formula & case & functional & smallest Cl-Ge-O angle [degrees] & largest Cl-Ge-O angle [degrees] & O-Ge-O angle [degrees] \\
\hline
gaseous GeCl3(acac) & name: (acetylacetonato)trichlorogermane & ωB97X-D3(BJ) & 85 & 175 & 86 \\